First-principles data

When the HCC-Si-CH2-Si-CCH dimer structure is calculated with DFT-PBE, the ΔE(strain + steric) is 1.22 eV per dimer.

We ran DFT-PBE on the H2P–Si(O)(O)–Si–H surface dimer at +0.5% strain and found that its ΔE(strain + steric) is 0.91 eV per dimer and its IP is 4.54 eV.

We ran DFT-PBE on the H3C–Si–Si(O)–H surface dimer under +1.5% strain and found that its ΔE(strain + steric) is 1.05 eV per dimer.

When HO–Si–CH2–Si(O)–F dimers at +1.5% strain is calculated with DFT-PBE, the ΔE(strain + steric) is 0.65 eV per dimer and the IP is 5.26 eV.

When the Si(O)(O)–CH2–Si dimer terminated with hydrogen at both ends under +0.5% strain is calculated with DFT-PBE, the ΔE(strain + steric) is 0.65 eV per dimer and the IP is 4.05 eV.

When a −1% strained surface of F–Si–CH2–Si–NH2 dimers is calculated with DFT-PBE, the ΔE(strain + steric) is 0.36 eV per dimer and the IP is 4.21 eV.

When a surface of H2N–Si–Si–OCH3 dimers strained by −0.5% is calculated with DFT-PBE, the ΔE(strain + steric) is 0.16 eV per dimer and the IP is 3.71 eV.

We ran DFT-PBE on the F–Si–O–Si–OH dimer configuration and found that its ΔE(strain + steric) is -0.29 eV per dimer.